Calculations on YLuNi₂In₄ in No. 38 with optB86b-vdW yield a DOS within ~0.4 eV of EF of 0.465 states/eV per atom.
With GGA-PBEsol, we obtain for Sr substituting for Nb in Nb3Ir in Pm-3n (1 in 24) a substitution energy of 3.96 eV.
Calculations on an O-on-N substitution in Hf₃Zr₂C₄N in No. 166 (substituted fraction x = 1/4) with r²SCAN yield a substitution energy of -1.82 eV.
Calculations on Sc₃AuO₆(100) surface in No. 2 (12.7 Å thick layer) with MS-B86bl yield an IP of 5.47 eV.